Calculated properties

At the r²SCAN level, LaRu2Sb2 (No. 139) shows a volume-normalized absorption cross section of a small nanosphere in water (400–700 nm) of 15 μm²/μm³ and a volume-normalized absorption cross section of a small nanosphere in water (700–1350 nm) of 6.9 μm²/μm³.

At the r²SCAN level, Y2MgRh4Sn3 (No. 115) shows a volume-normalized absorption cross section of a small nanosphere in water (400–700 nm) of 21 μm²/μm³ and a volume-normalized absorption cross section of a small nanosphere in water (700–1350 nm) of 6.6 μm²/μm³.

At the r²SCAN+rVV10 level, Y2ZnSb (No. 38) shows a volume-normalized absorption cross section of a small nanosphere in water (400–700 nm) of 14 μm²/μm³ and a volume-normalized absorption cross section of a small nanosphere in water (700–1350 nm) of 9.5 μm²/μm³.

According to r²SCAN, Sr2PtGa3 (No. 25) has a volume-normalized absorption cross section of a small nanosphere in water (400–700 nm) of 28 μm²/μm³ and a volume-normalized absorption cross section of a small nanosphere in water (700–1350 nm) of 8.6 μm²/μm³.

At the r²SCAN level, Ag4In5 (No. 12) shows a volume-normalized absorption cross section of a small nanosphere in water (400–700 nm) of 8.0 μm²/μm³ and a volume-normalized absorption cross section of a small nanosphere in water (700–1350 nm) of 2.1 μm²/μm³.

At the r²SCAN level, La2CuGe3 (No. 69) shows a volume-normalized absorption cross section of a small nanosphere in water (400–700 nm) of 14 μm²/μm³ and a volume-normalized absorption cross section of a small nanosphere in water (700–1350 nm) of 4.6 μm²/μm³.

At the r²SCAN level, Hf3Mn2Al (No. 123) shows a volume-normalized absorption cross section of a small nanosphere in water (400–700 nm) of 7.7 μm²/μm³ and a volume-normalized absorption cross section of a small nanosphere in water (700–1350 nm) of 3.4 μm²/μm³.

At the r²SCAN level, LaRuAl5 (No. 123) shows a volume-normalized absorption cross section of a small nanosphere in water (400–700 nm) of 16 μm²/μm³ and a volume-normalized absorption cross section of a small nanosphere in water (700–1350 nm) of 6.5 μm²/μm³.

At the r²SCAN level, YTa4C4 (I4/m) shows a volume-normalized absorption cross section of a small nanosphere in water (400–700 nm) of 17 μm²/μm³ and a volume-normalized absorption cross section of a small nanosphere in water (700–1350 nm) of 5.1 μm²/μm³.

According to r²SCAN, YScInAl (No. 216) has a volume-normalized absorption cross section of a small nanosphere in water (400–700 nm) of 13 μm²/μm³ and a volume-normalized absorption cross section of a small nanosphere in water (700–1350 nm) of 3.6 μm²/μm³.

At the r²SCAN level, CaPtAuAl5 (Imm2) shows a volume-normalized absorption cross section of a small nanosphere in water (400–700 nm) of 13 μm²/μm³ and a volume-normalized absorption cross section of a small nanosphere in water (700–1350 nm) of 5.2 μm²/μm³.

At the r²SCAN level, Ca2Pt6B (No. 225) shows a volume-normalized absorption cross section of a small nanosphere in water (400–700 nm) of 14 μm²/μm³ and a volume-normalized absorption cross section of a small nanosphere in water (700–1350 nm) of 3.5 μm²/μm³.